Simulation summary

We ran LAK on r2SCAN geometries on a Zn atom (neighbours O at 1.87, 1.87 and 1.89 Å; nearest metal Zn at 3.10 Å; 2.71 Å from the defect) at an O vacancy (charge +2; the missing O was bonded to 1 In and 3 Zn; nearest metals Zn at 2.0 Å, Zn at 2.3 Å, In at 2.6 Å, Zn at 2.7 Å and Zn at 3.3 Å) in amorphous ternary oxide containing indium and zinc in a mole ratio of 1 to 3 (remark: such values missed their lab check; a learned potential made the glass) and found that its quadrupole coupling C_Q of ⁶⁷Zn is 58.4 MHz and its field-gradient asymmetry η is 0.04. When AlHMe2 adsorbed on Si(100)-(2×1), with one Cl on each dimer atom (coverage 0.85 per nm², intact) is calculated with ωB97M-V//r2SCAN+rVV10 (remark: not checked against measurements; counts from the monomer, though the vapour can be largely dimers; at best metastable, as a reacted form is lower in r2SCAN+rVV10), the adsorption energy (negative if bound) is -0.50 eV.